First-principles data

the reaction HCHO* → CH2* + O* on Ru(0001) precovered with 2.0 CH2CHCHCH2 per nm², 1.02 nm² cell
functional: harmonic transition-state theory on r²SCAN+rVV10//rev-vdW-DF2
remark: the same calculation in rev-vdW-DF2 missed its lab check on clean surfaces' barriers
log10 of the forward rate constant in s⁻¹ (200 °C): 2.4
log10 of the forward rate constant in s⁻¹ (300 °C): 4.3
log10 of the forward rate constant in s⁻¹ (400 °C): 5.7
log10 of the backward rate constant in s⁻¹ (300 °C, per site at unit coverages): -4.7